BaSrCd2 [R3m] / DFT-PBEsol / ΔH_f -0.23 eV per atom
Y3TaO7 [Cmcm], +2.25% shear, axes [001] and [100] / DFT-HSE06 / computed energy band gap 5.11 eV